(21-32) twin in MoP (WC prototype)
functional: DFT (PBEsol)
remark: not checked against measurements
work of separation of the interface: 3.05 J m⁻²

amorphous InGaZnO4, In atom (bonded to 6 O; 3.64 Å from the defect) at an O vacancy holding one H (charge -1; as H on metal; the missing O was bonded to 2 In and 1 Zn; nearest metals In at 1.9 Å, Zn at 2.2 Å, In at 2.2 Å, Ga at 3.3 Å and Ga at 3.6 Å)
functional: DFT (r2SCAN)
remark: such values missed their lab check, which had only other elements; a learned potential made the glass; it may ionize in a larger cell; metals trap two of the electrons, and in HSE06 such forms are almost never as stable as charge +1; includes a lasting rearrangement of the glass
¹¹⁵In quadrupolar coupling constant C_Q: -201 MHz
asymmetry ηQ of the quadrupole coupling tensor: 0.86